First-principles data

formula  symmetry  theory  mean surface energy of the equilibrium shape [J/m²]  share of the equilibrium shape on its main form of face [%]  flatness of the equilibrium shape  elongation of the equilibrium shape  sphericity of the equilibrium shape  formation energy of a 5 nm particle [eV per atom]
RbB3O5  P212121  r²SCAN  0.56  35  1.027  1.06  0.90  -2.524